DFT results

crystal, symmetry, theory, remark, enthalpy of formation [eV/atom]
CuMnBa₄Si₆, "Fmm2, orthorhombic", GGA-PBEsol, not the ground state, -0.4
Co2Pt6Cu5Ni3, C2, r²SCAN, -, -0.1
Ni₅CuSe₈, "F-43m, cubic", LDA, -, -0.3
Nb₂CN, "Cmc2₁, orthorhombic", GGA-PBEsol, -, -0.8